According to r²SCAN, substitutional Se on the Si site with added H near the SiO$_{2}$/Si(001) interface (3.7 Å into the Si from interface 1) (remark: one site in one model; not checked against measurements) has a H binding energy for a Fermi level at the top of the Si valence band, measured from interstitial H lying 7.1 Å into the Si (positive means bound) of 1.35 eV, a BE vs. interstitial H at depth 7.1 Å in Si (E$_{F}$ at Si midgap, positive = bound) of 1.76 eV and a H binding energy referenced to an interstitial site 7.1 Å inside the Si (Fermi energy at the CBM of Si, positive if favorable) of 1.67 eV.